With r2SCAN+rVV10//rev-vdW-DF2, we obtain for Ir(C2H4)2(acac) adsorbed on Ir(111) precovered with 2.5 acac per nm² (1.61 nm² cell, acac: acetylacetonate) (remark: the same calculation in rev-vdW-DF2 missed its lab check on clean surfaces) an adsorption energy, with more negative values meaning stronger binding of -1.09 eV.
Calculations on Co on Si's site in 3C-SiC (F-43m) (3C polytype, charge -2, spin 3/2, about Td symmetry, nucleus: Co with 4 C at 2.02 Å, part of the defect and with the most spin) with DD-PBE0 on HSE06 geometries (remark: transition-metal guests' couplings missed their lab check; the orbital term is left out, and may be large) yield a ⁵⁹Co isotropic hyperfine parameter a of -74.6 MHz and a ⁵⁹Co anisotropic HFCC T (A∥ = a_iso + 2T) of 0.00 MHz.